Calculated properties

With AM05, we obtain for Sc3Ga2AlN6 in Cm ((100)-plane biaxial strain: -0.8%) an electron effective mass of 0.33 mₑ. Calculations on ScAuNAs in R3m (at 3 GPa) with PBE yield a calculated band gap of 0.00 eV. With PBE, we obtain for PtPd4RuSi3 in Pm (remark: doubtful: it includes the strain energy of another functional's geometry) an E_form of -0.57 eV atom⁻¹. Calculations on TlSbGe2N4 in I-4 (same cell size and shape as TlYGe2N4) with PBEsol yield a density of states within about 0.2 eV of the Fermi energy of 0.467 states/eV per atom. With GW (G0W0@PBE), we obtain for Li3N in P6/mmm a calculated Eg^dir of 2.050 eV. Calculations on GaAlN2 in P3m1 (+3% biaxial strain in the (0001) plane) with HSE06@PBE yield a calculated band gap of 3.71 eV. With PBE+D3(BJ), we obtain for W2MoReS8 in Cm (+2% biaxial strain in the (100) plane) a calculated band gap of 0.00 eV. Calculations on GdZn3As3 in Pnma with PBE+U yield a cell volume per atom of 21.0 Å³ per atom. With PBEsol, we obtain for CrFeRh2 in Pmmm (remark: doubtful) a density of states within about 0.4 eV of the Fermi energy of 1.061 states/eV per atom, a spin polarisation near the Fermi level of -12.11 % and a maximum local spin moment of 2.551 Bohr magnetons. With LDA, we obtain for B2 CoAl in Pm-3m a density of states within about 0.2 eV of the Fermi energy of 0.404 states/eV per atom, an average electron speed at the Fermi level of 3.401 10⁵ m/s, a Hill shear modulus of 123.3 GPa, a Young's modulus (Voigt–Reuss–Hill average) of 308.8 GPa, a C11 of 321.9 GPa and a C12 of 150.3 GPa. In experiments on it, the Young's modulus is 294 GPa (B2). Calculations on α-GeTe in R3m with PBEsol (remark: without LO-TO splitting) yield an ω_max(Γ) of 119 cm⁻¹. In the lab, it shows a highest zone-centre phonon of 122 cm⁻¹ (rhombohedral, A1 mode, Raman). With MACE-MPA-0+D3(BJ) (machine-learned potential), we obtain for Cu3NbO4 in P-43m a lowest ω_opt(Γ) (< 0 if imaginary) of -109.8 cm⁻¹. With PBEsol, we obtain for simple cubic arsenic (remark: doubtful: the k-mesh, or the interpolation on it, may be too coarse) a Hill shear modulus of 41.26 GPa, a Young's modulus (Voigt–Reuss–Hill average) of 107.0 GPa, a C11 of 195.3 GPa and a C12 of 33.56 GPa. Experiment gives As (R-3m) a Young's modulus of 39 GPa. Calculations on Sr2TiTaO6 in P4/mmm (shear strain of +4.5% between the [110] and [001] directions) with PBEsol yield a density of states within about 0.2 eV of the Fermi energy of 0.200 states/eV per atom, a strain energy Es of 6.610 meV/atom and a shear stress σs of 3.805 GPa. With r2SCAN, we obtain for Li2PbO2 in C2/c a calculated band gap of 2.85 eV. Calculations on beta-silicon nitride ((0001)-plane biaxial strain: -2.4%) with GFN1-xTB (tight binding) yield a strain energy Es of 17.05 meV/atom and an average in-plane stress (tensile positive) of -10.21 GPa.